DFT results

Crystal & Space group & Theory & Surface energy [J/m²] \\
\hline
(20-23) hexagonal Laves phase YOs$_{2}$ surface & - & r²SCAN+rVV10 & 2.67 \\
(011) Ca$_{3}$Al$_{2}$N$_{4}$ surface & P2$_{1}$2$_{1}$2$_{1}$ & DFT-r2SCAN & 1.33 \\